At the transition-state theory on rev-vdW-DF2//r2SCAN+rVV10 level, the reaction Ru(PhEt)(Et-chd) → Ru(PhEt)* + Et-chd (Ru(PhEt)(Et-chd) = (1-ethyl-1,4-cyclohexadiene)(ethylbenzene)ruthenium) at a full inhibitor layer of trimethoxy(propyl)silane (bound by Si(nPr)(OMe)3 + H* → SiC5H13O2* + CH4O; 2.8 per nm²) on amorphous SiO2 with 4.1 OH/nm² (1.45 nm² slab cell, gas phase at 10 Pa) (remark: not checked against measurements; crowded by its periodic images; from a constrained structure, not a true saddle; one patch of a glass that a learned potential made; the slab has a lower form; with estimated vibrations) shows a decadic logarithm of the rate coefficient in s⁻¹ for reaction out of the adsorbed state at 250 °C of -46.4.